{"formula": "GaIn2N2As", "sg": "P3m1", "xc": "MACE-MPA-0 (machine-learned potential)", "elastic constant C44 [GPa]": 28.79, "polycrystalline Poisson's ratio ν (Hill average)": 0.329, "calculated Vickers hardness (empirical relation) [GPa]": 5.099, "longitudinal acoustic velocity (polycrystalline average) [km s⁻¹]": 4.662, "transverse sound velocity v_t of the polycrystalline aggregate [km s⁻¹]": 2.356, "Debye temperature from elastic constants [K]": 298.4}
{"formula": "Hf3Ir", "sg": "P63/mmc", "case": "at 5 GPa", "xc": "CHGNet 0.3.0 (machine-learned potential)", "V/N [Å³ per atom]": 19.1}
{"formula": "InSbSe3", "case": "atomically thin sheet, in the unit cell of BiSbSe3", "xc": "optB86b-vdW", "electron band mass [m_0]": 0.15}
{"formula": "WMo3S8", "sg": "P-6m2", "case": "biaxial ε_∥ = -2.4%, (0001) plane", "xc": "rVV10", "theoretical lowest direct band-gap energy E_dir [eV]": 1.691}
{"formula": "ZnPbCl6", "case": "atomically thin sheet", "xc": "HSE06@PBE", "electron affinity χ [eV]": 5.98}
{"formula": "HgS (mercuric sulfide)", "sg": "P63mc", "xc": "PET-OMat-S (machine-learned potential)", "G_VRH [GPa]": 16.60, "VRH-averaged elastic modulus E [GPa]": 44.64, "elastic constant C11 [GPa]": 71.30, "elastic constant C12 [GPa]": 40.32, "elastic constant C13 [GPa]": 30.99, "elastic constant C33 [GPa]": 82.54}
{"formula": "tetragonal BaTiO3", "sg": "P4mm", "case": "+3% biaxial strain in the (100) plane, other dimensions held", "xc": "LAK", "hole effective mass m_h* harmonically averaged over directions [m_0]": 1.317, "E_strain [meV per atom]": 17.74, "average of the two in-plane principal stresses (tension taken as positive) [GPa]": 6.962}
{"formula": "YSc2InN4", "sg": "P2/m", "case": "+1% uniaxial strain along [001]", "xc": "GGA-PBEsol", "hole effective mass m_h* harmonically averaged over directions [m_0]": 0.398, "E_strain [meV per atom]": 1.228, "σ_uniaxial (tensile > 0) [GPa]": 3.128}